Compound & Symmetry & Functional & Conduction-band effective mass [m_0] \\
\hline
O6PbSn2Sr & Fm-3m & PW91 & 0.21 \\